CsKS (space group Pnma) was studied in r²SCAN+rVV10, where its energy above the convex hull equals 0.0 meV/atom, its atomisation energy per atom equals 2.90 eV atom⁻¹ and its density equals 3.32 g/cm^3.